First-principles data

crystal; symmetry; system; functional; result
tetragonal NaYW2O8; I-4; -; r2SCAN0; computed lowest direct bandgap 6.693 eV
orthorhombic AlB2N3; Imm2; -1% uniaxial deformation along [010]; PBEsol; computed lowest direct bandgap 3.205 eV
monoclinic K3La3S3Te2Se; Cm; -; r2SCAN; computed lowest direct bandgap 2.581 eV
tetragonal Mg5S4Te; I-4m2; -; HSE06; "computed lowest direct bandgap 2.836 eV; mh* (harmonic average over directions) 0.593 m0"